Calculated properties

Within AM05, BaScAu (space group P4/nmm) is found to have a D(E) averaged from about 0.2 eV below to about 0.2 eV above EF of 1.499 states/eV per atom.
The (010) surface of Ti5FeN6 (space group C2/m) (4.5 Å film) was studied in DFT (PBEsol) (remark: not the ground state), where its D(E) averaged from about 0.2 eV below to about 0.2 eV above EF equals 0.573 states/eV per atom, its near-EF spin polarization equals 21.19 % and its highest spin magnetic moment among all atomic sites equals 2.108 μB.
Within DFT (PBEsol), the (11-20) facet of trigonal NbW₄Mo (space group P3m1) (film 4.5 angstroms in thickness) is found to have a D(E) averaged from about 0.2 eV below to about 0.2 eV above EF of 1.144 states/eV per atom.
AlB2 (space group P6/mmm) was studied in LDA (VWN), where its D(E) averaged from about 0.2 eV below to about 0.2 eV above EF equals 0.125 states/eV per atom.